WC run on orthorhombic Ti3W2Zn (#65) finished: calculated energy band gap = 0.0 eV